1. unsupported 6-cation-layer Hf₀.₅Zr₀.₅O₂ (001) slab cleaved from the monoclinic P21/c phase, Hf and Zr in alternate planes, 2×1 cell, bare, doped with 2 N for O and 1 O vacancy per 53 Å² cell, dopants in the middle layers: r2SCAN+rVV10 (remark: not checked against measurements; the doped film is only metastable) N solution energy E_sol (NH₃ as source, H₂O as by-product) 3.287 eV per N